Calculated properties

At the GGA-PBEsol level, the band of the O-H stretch of hydrogen-bonded OH bonded to Si (the highest in wavenumber of 3 such; one mode per cell) at the reacting site after the step O-H* + SiMe3(OEt) → O-SiMe2(OEt)* + CH4 on amorphous SiO2 with 4.1 OH/nm² (simulation cell of 1.5 nm²) (remark: not checked against measurements; one small patch, and a learned potential made the glass; the product may have lower forms; rough, from few k-points) shows an infrared intensity (per cell, summed over both in-plane directions) of 790 km/mol.